Al(acac)Cl adsorbed on Al-terminated RuAl(100), acac: acetylacetonate; optB88-vdW//rev-vdW-DF2 (remark: the same calculation in rev-vdW-DF2 missed its lab check); energy of formation from Al(s), CH4(g), H2O(g), HCl(g) and H2(g): -0.39 eV